| crystal | symmetry | system | method | lowest optical phonon frequency at Γ (imaginary shown as negative) [cm^-1] |
|---|---|---|---|---|
| Zn2Cl3Br | P3m1 | - | DFT (LDA) | 29.13 |
| MgAl2S2Se2 | R-3m | -1.6% biaxial strain in the (0001) plane | PBE+D3(BJ) | 40.21 |